DFT results

We ran PBE0-D3(BJ)//ωB97X-D3(BJ) on the gas-phase dissociative ionization e⁻ + GeMe(NH2) → Ge(NH2)⁺ + CH3 + 2 e⁻ (remark: not checked against measurements) and found that its reaction threshold energy from thermochemistry at 0 K is 9.57 eV.
When gas-phase negative ion formation via e⁻ + RhF4 → RhF3⁻ + F is calculated with CCSD(T)//ωB97X-D3(BJ) (remark: not checked against measurements; a large triples correction; a ground state's spin is unsure), the reaction threshold energy from thermochemistry at 0 K is -0.90 eV.
We ran ωB97M-V//ωB97X-D3(BJ) on gas-phase negative ion formation via e⁻ + IrO2H2 → IrO2H⁻ + H (remark: not checked against measurements) and found that its reaction threshold energy from thermochemistry at 0 K is -0.17 eV.
When the gas-phase dissociative electron attachment e⁻ + InMe(NCO) → In(NCO)⁻ + CH3 is calculated with PBE0-D3(BJ)//ωB97X-D3(BJ) (remark: not checked against measurements), the reaction threshold energy from thermochemistry at 0 K is 0.01 eV.
When the gas-phase dissociative electron attachment e⁻ + In(C5Me5)Me → In(C5Me5)⁻ + CH3 is calculated with ωB97M-V//ωB97X-D3(BJ) (remark: not checked against measurements), the reaction threshold energy from thermochemistry at 0 K is 0.61 eV.
When the gas-phase dissociative ionization e⁻ + PdI → Pd⁺ + I + 2 e⁻ is calculated with CCSD(T)//ωB97X-D3(BJ) (remark: not checked against measurements; includes a large, rough spin-orbit shift), the reaction threshold energy from thermochemistry at 0 K is 10.27 eV.
When the gas-phase dissociative electron attachment e⁻ + Ir(hfac)(C2H4) → Ir(hfac)⁻ + C2H4 (hfac: hexafluoroacetylacetonato) is calculated with ωB97M-V//ωB97X-D3(BJ) (remark: not checked against measurements; spin-contaminated), the reaction threshold energy from thermochemistry at 0 K is 0.71 eV.
When the gas-phase DEA process e⁻ + Pd(OAc) → Pd + OAc⁻ is calculated with r²SCAN-D4//ωB97X-D3(BJ) (remark: not checked against measurements), the reaction threshold energy from thermochemistry at 0 K is 0.15 eV.